intermetallic Co2Cu5 (space group C2/m, monoclinic) by PET-OMat-S (machine-learned potential) => volume 12 A^3/atom
intermetallic Ba2SnBi2 (space group Immm, orthorhombic) by GGA-PBEsol => volume 37 A^3/atom
RbInP (space group C2/m) by r2SCAN+rVV10+SOC => volume 28 A^3/atom
intermetallic Ag2Au2Sn (space group Cm, monoclinic) by GGA-PBEsol => volume 18 A^3/atom
intermetallic MgAgPdZn (space group Pmmm, orthorhombic) by HSE (remark: doubtful: it relaxed to a cell whose proportions differ from the given one's by over 8%) => volume 16 A^3/atom
intermetallic RuZn4Cd2 (space group I4/mmm, tetragonal) by r²SCAN => volume 17 A^3/atom
IrSF (space group P3m1) by rVV10 => volume 16 A^3/atom
titanium vanadium oxide (Ti2VO6) (space group Pnnm, orthorhombic) by CHGNet 0.3.0 (machine-learned potential) => volume 11 A^3/atom
cobalt tantalum niobium selenide (CoTaNbSe6) (space group Cm, monoclinic) by r2SCAN+rVV10 => volume 22 A^3/atom
barium scandium gold selenide (BaScAuSe3) (space group P21/m, monoclinic) by r²SCAN => volume 26 A^3/atom
Ni4AgAuSn8 (space group C2/m) by GGA-PBEsol => volume 19 A^3/atom
ordered Cu4Si0.5Ge0.5 (space group P4/m, tetragonal) by PET-OMAD-S (machine-learned potential) => volume 12 A^3/atom
intermetallic TiPd3Zn4 (space group P4/mmm, tetragonal) by GGA-PBEsol => volume 14 A^3/atom
ordered ZnP0.5Sb0.25As1.25 (space group Cm, monoclinic) by GGA-PBEsol => volume 22 A^3/atom
intermetallic BaZn2Bi2 (space group I4/mmm, tetragonal) by GGA-PBEsol => volume 27 A^3/atom
ordered ZnTe0.5S0.5 (space group P-4m2, tetragonal) by PET-OMat-S+D3(BJ) (machine-learned potential) => volume 24 A^3/atom